{"formula": "Si₆GeC₃Sn₂", "sg": "P1", "xc": "GGA-PBEsol", "near-Fermi-level density of states (DOS, window half-width ≈ 0.4 eV) [states/eV per atom]": 0.166, "polycrystalline shear modulus in the Voigt-Reuss-Hill approximation [GPa]": 46.78, "Young's modulus (Voigt–Reuss–Hill average) [GPa]": 118.5, "Γ-point frequency of the computational cell's topmost phonon branch [cm-1]": 1110}
{"formula": "MoRh", "sg": "P-6m2", "case": "(11-20) surface, 8.2 Å film", "xc": "GGA-PBEsol", "E_surf [J/m²]": 3.03}
{"formula": "yttrium scandium nitride (YSc₂N₃)", "sg": "P3̄m1", "xc": "PW91", "remark": "doubtful: it includes the strain energy of another functional's geometry", "formation energy [eV atom⁻¹]": -1.86}
{"formula": "InGaAsSb", "sg": "Pmm2", "xc": "GGA-PBEsol", "lattice constant a [angstrom]": 4.286, "unit-cell parameter b [angstrom]": 4.330, "lattice constant c [angstrom]": 6.120}
{"formula": "BiSbSeTe₂", "sg": "C2/m", "case": "two-dimensional crystal, 1L", "xc": "r2SCAN+D3(BJ)", "ionization energy [eV]": 5.29}
{"formula": "scandium aluminum oxide (ScAlO₃)", "sg": "R3c", "xc": "GGA-PBEsol", "C33 [GPa]": 251.1, "C44 [GPa]": 104.1, "νH": 0.269, "longitudinal sound speed in the polycrystalline material [km/s]": 8.951, "aggregate shear-wave velocity VS [km/s]": 5.029, "ΘD (elastic) [K]": 779.9, "expt.": "ScAlO3 (Pnma): longitudinal speed of sound = 9.25 km/s (polycrystal, bulk density 4.15 g/cm3), transverse speed of sound = 4.86 km/s (polycrystal, bulk density 4.15 g/cm3)"}
{"formula": "cesium europium silicide (CsEuSi₄)", "sg": "Pmmm", "case": "substitutional In impurity at the Si site (8-fold site), substitution level 1/16", "xc": "GGA-PBEsol", "near-Fermi-level density of states (DOS, window half-width ≈ 0.4 eV) [states/eV per atom]": 1.400, "degree of spin polarisation around EF [%]": 73.60, "net spin magnetic moment per cell [Bohr magnetons]": 27.37, "maximum local spin moment [Bohr magnetons]": 6.635}
{"formula": "GaAl₄P₂Sb₃", "sg": "R3m", "case": "(112̄0) slab, 8.3 Å thick film", "xc": "PBE+D3", "electron affinity χ [eV]": 4.04}